DFT results

Compound, Symmetry, Functional, Remark, "E_mix (ref. FrCdCl3 and FrCdI3, both Pm-3m) [meV atom⁻¹]"
CdFrI2Cl, "P4/mmm, #123", DFT-PBEsol, doubtful: the cell and its end members may not have kept one structure, 20.62
CdFrICl2, "P4/mmm, #123", DFT-HSE06, doubtful: the cell and its end members may not have kept one structure, 37.56